crystal & system & method & remark & result \\
\hline
clean Cu(111) & O atom (bonded to H and P; one of 2 alike) of intact adsorbed BuPO3H2, adsorption density 0.67 nm⁻² & RPBE ΔSCF on r²SCAN+rVV10 geometries & its lab check passed, but had no case like this & binding energy of the O 1s photoemission line (zero at the Fermi level, calibrated using one measured line) 532.96 eV \\
α-cristobalite SiO2(101) with 4.9 single silanols per nm² & O atom (in C4H10GaO3; bonded to 2 O) of the adsorbed product of the step O-GaEt2* + O3 → O-GaEt(OOOEt)* (earlier: GaEt3 binds at O-H and loses Et as C2H6), coverage 0.61 per nm² & HSE06 ΔSCF on r²SCAN+rVV10 geometries & its lab check passed, but had no case like this; the product may have lower forms; less sure, as electrons probably drifted into a level that the hole pulls down & O 1s binding energy (referenced to the vacuum level of the adsorbate-free surface, calibrated to one measured line) 540.02 eV; O 1s chemical shift referenced to the substrate's own O 1s line 2.07 eV \\
Ge(100)-(2×1), with one OH and one H on each dimer, and every OH on the same side of the row & surface O atom (bonded to Ge, and to Sn of the adsorbate; level with the adsorbate-free surface's top heavy atom) beside the adsorbed product of the step O-H* + Sn(NMe2)4 → O-Sn(NMe2)3* + HNMe2, coverage 0.78 per nm² & r²SCAN ΔSCF on r²SCAN+rVV10 geometries & its lab check passed, but had no case like this; the product may have lower forms & O 1s binding energy (referenced to the vacuum level of the adsorbate-free surface, calibrated to one measured line) 534.91 eV \\
hydroxylated α-Al2O3(0001), with 15.3 bridging OH per nm² & surface O atom (bonded to 2 Al, and to Hf of the adsorbate; level with the adsorbate-free surface's top heavy atom; one of 2 alike) beside the adsorbed product of the step O-H* + O-Hf(OH)3* → (O)2Hf(OH)2* + H2O (earlier: HfCl4 binds at O-H and loses Cl as HCl, then H2O replaces the grafted group's Cl with OH, releasing HCl (three times)), coverage 0.73 per nm² & PBEsol ΔSCF on r²SCAN+rVV10 geometries & its lab check passed, but had no case like this; the product may have lower forms & O 1s binding energy (referenced to the vacuum level of the adsorbate-free surface, calibrated to one measured line) 534.21 eV; O 1s chemical shift referenced to the substrate's own O 1s line -0.13 eV \\
Ru(0001), with a full layer of H in fcc hollows & O atom (bonded to C and Si; one of 3 alike) of intact adsorbed (3-aminopropyl)triethoxysilane, coverage 0.63 per nm² & RPBE ΔSCF on r²SCAN+rVV10 geometries & its lab check passed, but had no case like this; at best metastable, as a reacted form is lower; the hole is probably overscreened in this small cell & binding energy of the O 1s photoemission line (zero at the Fermi level, calibrated using one measured line) 532.74 eV \\
OH-terminated m-ZrO2(-111) (4.5 bridging OH nm⁻²) & surface O atom (bonded to 3 Zr, and to Ga of the adsorbate; 1.0 Å below the adsorbate-free surface's top heavy atom) beside the adsorbed product of the step O-H* + GaMe3 → O-GaMe2* + CH4, adsorption density 0.75 nm⁻² & r²SCAN ΔSCF on r²SCAN+rVV10 geometries & its lab check passed, but had no case like this; the product may have lower forms & O 1s binding energy (referenced to the vacuum level of the adsorbate-free surface, calibrated to one measured line) 534.63 eV; O 1s chemical shift referenced to the substrate's own O 1s line -0.03 eV; O 1s XPS shift due to initial-state effects, measured from the substrate's own peak -0.08 eV; screening component of the substrate-referenced oxygen 1s binding-energy shift 0.05 eV \\
aminated monoclinic HfO2(001), with 3.8 bridging NH2 and 3.8 bridging OH per nm² & surface O atom (bonded to Hf, and to C of the adsorbate; accepting an H bond from O; 0.6 Å above the adsorbate-free surface's top heavy atom) beside reacted hexafluorobutadiene (split into C4F5 (on O) and F (on Hf)), coverage 0.95 per nm² & r²SCAN ΔSCF on r²SCAN+rVV10 geometries & its lab check passed, but had no case like this; the surface is metastable, as it has a lower form; other products may be lower & O 1s binding energy (referenced to the vacuum level of the adsorbate-free surface, calibrated to one measured line) 535.64 eV; O 1s chemical shift referenced to the substrate's own O 1s line 0.93 eV; O 1s XPS shift due to initial-state effects, measured from the substrate's own peak 0.15 eV; screening component of the substrate-referenced oxygen 1s binding-energy shift 0.78 eV \\
clean W(110) & O atom (in C5H13O2Si; bonded to C and Si, and to W of the surface; one of 2 alike) of reacted Si(nPr)(OMe)3 (split into C5H13O2Si (on W) and CH3O (on W)), adsorption density 0.67 nm⁻² & RPBE ΔSCF on r²SCAN+rVV10 geometries & its lab check passed, but had no case like this; other products may be lower & binding energy of the O 1s photoemission line (zero at the Fermi level, calibrated using one measured line) 532.43 eV \\
OH-terminated anatase TiO2(001) (4.7 terminal OH nm⁻²) & surface O atom (bonded to H and Ti, and to Hf of the adsorbate; 0.3 Å above the adsorbate-free surface's top heavy atom) beside intact adsorbed HfF4, adsorption density 0.78 nm⁻² & PBEsol ΔSCF on r²SCAN+rVV10 geometries & its lab check passed, but had no case like this; the real surface's full reconstruction is left out & O 1s binding energy (referenced to the vacuum level of the adsorbate-free surface, calibrated to one measured line) 537.27 eV; O 1s chemical shift referenced to the substrate's own O 1s line 1.58 eV \\
clean (010) surface of β-Ga2O3 & surface O atom (bonded to 2 Ga, and to Hf of the adsorbate; 0.1 Å below the adsorbate-free surface's top heavy atom; one of 2 alike) beside reacted HfCl4 (split into Cl3Hf (on Ga and O) and Cl (on Ga)), adsorption density 0.73 nm⁻² & PBEsol ΔSCF on r²SCAN+rVV10 geometries & its lab check passed, but had no case like this; the surface is metastable, as it has a lower form; other products may be lower & O 1s binding energy (referenced to the vacuum level of the adsorbate-free surface, calibrated to one measured line) 536.13 eV; O 1s chemical shift referenced to the substrate's own O 1s line -0.29 eV \\
TiN(001)/a-Al2O3/TiN(001) MIM structure & O atom (bonded to 3 Al at 1.73 to 1.82 Å; 2.6 Å from the defect's centre; 3.7 Å into the amorphous Al2O3 from the electrode's outer plane) at N on O's site (2.1 Å into the amorphous Al2O3 from the electrode's outer plane) in a stack & r²SCAN ΔSCF & atoms' shifts narrowly missed their lab check; one small model of the interface; the stack has a lower, rebuilt form; the oxide's binding energies are probably too high & O 1s CEBE (zero at E_F, scale calibrated to one measured line) 532.37 eV \\
bixbyite (Ia-3) In2O3 with a hydroxylated (111) face carrying bridging OH at an areal density of 3.4 nm⁻² & O atom (in C2H3O2; bonded to C, and to In of the surface; one of 2 alike) of the adsorbed product of the step OH* + AcOH → OAc* + H2O, adsorption density 0.56 nm⁻² & HSE06 ΔSCF on r²SCAN+rVV10 geometries & the product may have lower forms & O 1s binding energy (referenced to the vacuum level of the adsorbate-free surface, calibrated to one measured line) 536.10 eV; O 1s chemical shift referenced to the substrate's own O 1s line 2.27 eV \\